Computed values

formula  space group  case  theory  remark  result
strontium nickel germanide (Sr₂NiGe₂)  C2/m  (010) slab, 4.3 Å film  DFT (r2SCAN)  -  avg. NN distance rNN 2.569 Å; vertical distance between the film's topmost and bottommost nuclei 4.786 Å; minimum interatomic distance 2.333 Å
Cl₄Cs₂F₂Mn(100) surface  I4/mmm  10.3 Å film  hybrid DFT (HSE06)  -  avg. NN distance rNN 2.387 Å; vertical distance between the film's topmost and bottommost nuclei 10.08 Å; minimum interatomic distance 1.792 Å
LaCo2P2  P4/nmm  (100) surface, 4.0 Å film  DFT (r2SCAN)  doubtful  avg. NN distance rNN 2.349 Å; vertical distance between the film's topmost and bottommost nuclei 2.720 Å; minimum interatomic distance 2.210 Å
lanthanum zinc gallium germanide (LaZn₂GaGe)  Imm2  (010) slab, 8.6 Å film  DFT (r2SCAN)  -  avg. NN distance rNN 2.668 Å; vertical distance between the film's topmost and bottommost nuclei 6.863 Å; minimum interatomic distance 2.486 Å
intermetallic TiAuAl(110) surface  F-43m  6.4 Å film  DFT (r2SCAN)  -  avg. NN distance rNN 2.563 Å; vertical distance between the film's topmost and bottommost nuclei 4.246 Å; minimum interatomic distance 2.532 Å
Ba3LaO4  I4/mmm  (100) surface, 5.4 Å film  DFT (r2SCAN)  -  avg. NN distance rNN 2.419 Å; vertical distance between the film's topmost and bottommost nuclei 3.144 Å; minimum interatomic distance 2.200 Å
intermetallic Au₃Ag₂(110) surface  P4/m  13.5 Å film  DFT (r2SCAN)  -  avg. NN distance rNN 2.832 Å; vertical distance between the film's topmost and bottommost nuclei 12.59 Å; minimum interatomic distance 2.771 Å
intermetallic MnFe₃(100) surface  I4/mmm  3.4 Å film  DFT (PBEsol)  -  avg. NN distance rNN 2.395 Å; vertical distance between the film's topmost and bottommost nuclei 2.392 Å; minimum interatomic distance 2.333 Å
intermetallic Sc₃Pt₂In(101) surface  P4/mmm  6.3 Å film  DFT (r2SCAN)  -  avg. NN distance rNN 2.704 Å; vertical distance between the film's topmost and bottommost nuclei 4.989 Å; minimum interatomic distance 2.562 Å
intermetallic LaPd₅Al₂(100) surface  I4/mmm  6.2 Å film  DFT (r2SCAN)  -  avg. NN distance rNN 2.615 Å; vertical distance between the film's topmost and bottommost nuclei 4.431 Å; minimum interatomic distance 2.463 Å
orthorhombic LaO₄Ta(110) surface  -  11.4 Å film  hybrid DFT (HSE06)  -  avg. NN distance rNN 1.983 Å; vertical distance between the film's topmost and bottommost nuclei 10.69 Å; minimum interatomic distance 1.826 Å
intermetallic Nb₈Pt  -  (110) thin film, about 14 Å thick, with Ti for the outermost Nb  DFT (PBEsol)  -  avg. NN distance rNN 2.700 Å; vertical height h between the lowest and highest atoms 10.98 Å; substituent–host nearest-neighbor distance in the film 2.633 Å
intermetallic Ru₂CoNi₂Al₅(110) surface  P4mm  8.3 Å film  DFT (r2SCAN)  -  avg. NN distance rNN 2.454 Å; vertical distance between the film's topmost and bottommost nuclei 6.353 Å; minimum interatomic distance 2.341 Å
antifluorite Li₂S(110) surface  -  16.1 Å film  DFT (r2SCAN)  doubtful  avg. NN distance rNN 2.419 Å; vertical distance between the film's topmost and bottommost nuclei 13.91 Å; minimum interatomic distance 2.373 Å
intermetallic Co₄Pt₅Ni₄(101) surface  I4/m  10.2 Å film  DFT (r2SCAN)  -  avg. NN distance rNN 2.480 Å; vertical distance between the film's topmost and bottommost nuclei 9.911 Å; minimum interatomic distance 2.411 Å
SbSc₅Se₄(010) surface  Immm  9.7 Å film  DFT (r2SCAN)  -  avg. NN distance rNN 2.674 Å; vertical distance between the film's topmost and bottommost nuclei 8.095 Å; minimum interatomic distance 2.581 Å
intermetallic MgAgBi(001) surface  P4/nmm  6.9 Å film  DFT (r2SCAN)  -  avg. NN distance rNN 2.928 Å; vertical distance between the film's topmost and bottommost nuclei 4.214 Å; minimum interatomic distance 2.846 Å
intermetallic Pd₃Zn₂Al₂(0001) surface  R-3m  13.6 Å film  DFT (r2SCAN)  -  avg. NN distance rNN 2.528 Å; vertical distance between the film's topmost and bottommost nuclei 11.90 Å; minimum interatomic distance 2.483 Å
SrLaIr2Ga2  P-3m1  (11-20) surface, 8.6 Å film  DFT (r2SCAN)  -  avg. NN distance rNN 2.636 Å; vertical distance between the film's topmost and bottommost nuclei 6.400 Å; minimum interatomic distance 2.460 Å
rubidium silver telluride (RbAg₃Te₂)  C2/m  (110) slab, 8.7 Å film  DFT (PBEsol)  -  avg. NN distance rNN 2.855 Å; vertical distance between the film's topmost and bottommost nuclei 7.684 Å; minimum interatomic distance 2.602 Å
AsIn₅PSb₃(010) surface  Imm2  6.7 Å film  DFT (r2SCAN)  -  avg. NN distance rNN 2.698 Å; vertical distance between the film's topmost and bottommost nuclei 5.194 Å; minimum interatomic distance 2.554 Å
As₃In₄P(010) surface  Cm  10.7 Å film  DFT (r2SCAN)  -  avg. NN distance rNN 2.586 Å; vertical distance between the film's topmost and bottommost nuclei 9.149 Å; minimum interatomic distance 2.516 Å
titanium aluminum oxide (Ti₂AlO₅)  Cmcm  (001) slab, 9.7 Å film  DFT (r2SCAN)  -  avg. NN distance rNN 1.844 Å; vertical distance between the film's topmost and bottommost nuclei 7.634 Å; minimum interatomic distance 1.717 Å
intermetallic Sc₄Zn(101) surface  I4/mmm  12.7 Å film  DFT (r2SCAN)  -  avg. NN distance rNN 2.924 Å; vertical distance between the film's topmost and bottommost nuclei 11.85 Å; minimum interatomic distance 2.814 Å
Nb3Cu2  I4/mmm  (110) surface, 6.9 Å film  DFT (r2SCAN)  -  avg. NN distance rNN 2.637 Å; vertical distance between the film's topmost and bottommost nuclei 4.667 Å; minimum interatomic distance 2.536 Å
PtSeTe  P-3m1  two-dimensional (2D) nanosheet, 2 layers  rev-vdW-DF2  -  avg. NN distance rNN 2.621 Å; vertical height h between the lowest and highest atoms 18.33 Å; average spacing between adjacent layers 10.28 Å
intermetallic TiMo₂(110) surface  I4/mmm  11.0 Å film  DFT (r2SCAN)  -  avg. NN distance rNN 2.640 Å; vertical distance between the film's topmost and bottommost nuclei 8.736 Å; minimum interatomic distance 2.581 Å
barium iridium gallium oxide (BaIrGaO₆)  P312  (11-20) slab, 10.4 Å film  DFT (r2SCAN)  -  avg. NN distance rNN 1.930 Å; vertical distance between the film's topmost and bottommost nuclei 11.07 Å; minimum interatomic distance 1.686 Å
mercury zinc selenide (Hg₃ZnSe₄)  I-42m  (100) slab, 12.0 Å film  DFT (r2SCAN)  -  avg. NN distance rNN 2.484 Å; vertical distance between the film's topmost and bottommost nuclei 12.45 Å; minimum interatomic distance 2.370 Å
intermetallic Hf₃Co₂Cu(110) surface  P4/mmm  4.4 Å film  DFT (r2SCAN)  -  avg. NN distance rNN 2.478 Å; vertical distance between the film's topmost and bottommost nuclei 2.277 Å; minimum interatomic distance 2.434 Å
Ga₄SSe₃  C2/m  two-dimensional (2D) nanosheet, 2 layers  r2SCAN+D3(BJ)  -  avg. NN distance rNN 2.406 Å; vertical height h between the lowest and highest atoms 12.90 Å; average spacing between adjacent layers 8.076 Å
TaFeB  P-62m  (10-10) surface, 10.2 Å film  DFT (PBEsol)  -  avg. NN distance rNN 2.215 Å; vertical distance between the film's topmost and bottommost nuclei 9.148 Å; minimum interatomic distance 2.104 Å